Compound, Symmetry, System, Functional, E_vac − E_F [eV]
(100)-oriented monoclinic AgAl₅ surface, "C2/m, #12", 14.0 Å film, WC, 3.89
Li₂GaPTe, -, "(110) film, about 10 Å thick (on the ordered crystal's own axes), with Na for the outermost Li", revPBE, 2.36
(001)-oriented monoclinic CoCuTe₄ surface, "P2₁/c, #14", 6.3 Å film, PBE, 4.58
(110)-oriented cubic PtNiSi surface, "F4̄3m, #216", 9.8 Å film, PBE, 5.03
TiCoSi, Pnma, "(001) surface, 13.8 Å film", r2SCAN, 3.72
(110)-oriented orthorhombic TiVSi₄ surface, "F222, #22", 6.1 Å film, WC, 4.07
(112̄0)-oriented hexagonal MoP surface, "P6̄m2, #187", 8.1 Å film, LDA, 4.83
ordered Ta₀.₅Nb₀.₅, -, "(010) film, about 14 Å thick ({110} on the underlying cubic axes)", SCAN, 4.72